First-principles data

r2SCAN predicts that ScSb2FeO6 in R3m has a net spin moment of 0.50 μB per atom.
LDA predicts that manganese(II) oxide in I-4m2 (+0.75% isotropic strain within the (001) plane) has a net spin moment of 0.00 μB per atom.
PBE+U predicts that Ca2CoVO6 in Cm has a net spin moment of 0.00 μB per atom.
revPBE predicts that a two-dimensional crystal of CoCrS2Br2 (under an in-plane biaxial strain of +1%) has a net spin moment of 0.50 μB per atom.
r2SCAN gives Mn4Sn4O13 in F-43m a net spin moment of 0.48 μB per atom.
LDA gives hexagonal FeSe in P63/mmc a net spin moment of 0.00 μB per atom.
RPBE gives La2RuAlO6 in P4/mmm a net spin moment of 0.07 μB per atom.
PBEsol gives CaCoNiP2 in I-4m2 (+3.6% uniaxial strain parallel to [001]) a net spin moment of 0.18 μB per atom.
LDA gives HfCoNiSi2 in I-4m2 a net spin moment of 0.00 μB per atom.
PBE gives LiCr2InF8 in I422 (spins alternating (101) planes) a net spin moment of 0.00 μB per atom.
WC gives Mn2Ni4ZnGe in C2/m a net spin moment of 0.99 μB per atom.
r2SCAN predicts that SrVSiO5 in C2/c has a net spin moment of 0.12 μB per atom.